DFT results

r²SCAN gives an In atom (bonded to 6 O; 3.09 Å from the defect) at interstitial H (charge +1; as a hydroxyl; nearest metals Ga at 2.5 Å, Zn at 2.5 Å, Zn at 2.9 Å, In at 3.1 Å and In at 3.4 Å) in amorphous InGaZnO4 of low density (5.24 g/cm³) (remark: such values missed their lab check, which had only other elements; a learned potential made the glass; the sign means little, as η is near 1) a C_Q(¹¹⁵In) of -173 MHz and a ηQ of 0.92.